Computed values

1. conversion of Si₂H₆* and F* to SiH₃SiH₂* and HF* on the Si-terminated (210) facet of HfSi (unit cell with b < c < a): RPBE//rev-vdW-DF2 (remark: not checked against measurements; an adsorbate has partly split) reaction energy (each species adsorbed separately) 1.15 eV
2. the reaction MoF6* + SiH3* → MoF5* + SiH3F* on Mo/Si-terminated tetragonal MoSi2(110): rev-vdW-DF2 (remark: this method puts whole depositions too far uphill) reaction energy (each species adsorbed separately) -2.18 eV
3. SiH₄* → SiH₃* + H* over Si-terminated CoSi₂(111) in the presence of 1.3 iPr-amd per nm², 1.49 nm² cell, iPr-amd: N,N'-diisopropylacetamidinate: optB88-vdW//rev-vdW-DF2 (remark: not checked against measurements) reaction energy (each species adsorbed separately) -0.60 eV
4. decomposition of surface-bound CO to surface-bound carbon and oxygen atoms on aluminum/cobalt-terminated CoAl(110): r²SCAN+rVV10//rev-vdW-DF2 (remark: not checked against measurements; the slab's lower magnetic state isn't used) reaction energy (each species adsorbed separately) 0.12 eV
5. reaction NH₃* + F* → NH₂* + HF* on Al-terminated Ni₂Al₃(101̄1): rev-vdW-DF2 (remark: not checked against measurements) reaction energy (each species adsorbed separately) 1.21 eV
6. a-Al₃O₃N, reaction Al-O + H2 → Al-H + H-O of one molecule with one Al-O bond, one representative 1.84 Å bond, attacked Al coordinated by 3 O and 1 N, leaving O by 3 Al at 112° and 141° to that bond: PBE0-D3(BJ) on r²SCAN+rVV10 geometries (remark: the same calculation in r2SCAN+rVV10 missed its lab check on reaction energies; a learned potential made the glass; other bonds change too; the search is unsure in glasses with a metal; the molecule falls apart with no barrier) reaction energy (from the free gas and the empty glass, negative if favourable) 1.76 eV
7. reaction Hf(N(CH3)2)(NH2)(Cp)* → Hf(HN(CH3)2)Cp(NH)* on Hf/N-terminated HfN(100): r²SCAN+rVV10//rev-vdW-DF2 (remark: this method puts whole depositions too far uphill) reaction energy (each species adsorbed separately) 1.50 eV
8. reaction CHC* → CH* + C* on Al/Cu-terminated η2-CuAl(001) (axes b < c < a): rev-vdW-DF2 (remark: not checked against measurements) reaction energy (each species adsorbed separately) 0.18 eV
9. a-Nb₂O₅, reaction Nb-O + H2S → Nb-SH + H-O of one molecule with one Nb-O bond, attack on the Nb of an NbO5 unit at one 3.39 Å bond chosen for a low saddle point, leaving O shared by 2 Nb at 113° and 134° to that bond: rev-vdW-DF2 on r²SCAN+rVV10 geometries (remark: the same calculation in r2SCAN+rVV10 missed its lab check on reaction energies; a learned potential made the glass; other bonds change too; the search is unsure in glasses with a metal; the attacked bond doesn't fully break; counted from a lower form of the glass) reaction energy (from the free gas and the empty glass, negative if favourable) -0.47 eV
10. otherwise hydrogen-covered silicon (110) surface, reaction CH3* + H* → CH4(g) (recombinative desorption) at two top atoms that face each other across a trough (Si-CH3 and Si-H), 1.25 nm² supercell: rev-vdW-DF2//r²SCAN+rVV10 (remark: not checked against measurements) reaction energy (to the separated products) 1.95 eV, reaction energy (to the adsorbed products, before desorption) 1.84 eV, desorption energy of the gaseous product 0.10 eV
11. bare β-Si3N4(0001), reaction AlMe2* → AlMe* + Me* (further dissociation; following AlMe3 → AlMe2* + Me*; the grafted Al is bonded to three N and one Si of the surface), cell area 1.50 nm²: r²SCAN+rVV10 (remark: not checked against measurements; a ligand had already left the adsorbed group, unlike in the equation; the starting fragment isn't quite the equation's) reaction energy 0.31 eV, reaction energy (to the product, at the best site found) -1.25 eV
12. reaction of a surface-bound acac ligand with one O adatom yielding surface-bound CH₃C(O)CHC(CH₂)O and OH on the (100) face of Rh, acac: acetylacetonate: r²SCAN+rVV10//rev-vdW-DF2 (remark: not checked against measurements) reaction energy (each species adsorbed separately) -0.58 eV